Simulation summary

PBEsol run on Rb2LiCrBr6 in P-3m1, (10-10) surface, 18.9 Å film finished: maximum spin magnetic moment on a single atom = 2.858 μB
SevenNet-l3i5+D3(BJ) (machine-learned potential) run on monoclinic Al2Cl8Ti in C2/c, neutral Al on the Ti site (Al(Ti)), pure-element reservoirs, 44-atom supercell finished: E_form = 0.6 eV
HISS run on rhombohedral CKNO in R3m, (11-20) slab, 8.3 Å slab finished: theoretical E_gap = 6.2 eV
r2SCAN+SOC run on Ba2Ag in P-3m1, (10-10) surface, 8.2 Å film finished: γ_surf = 0.4 J/m2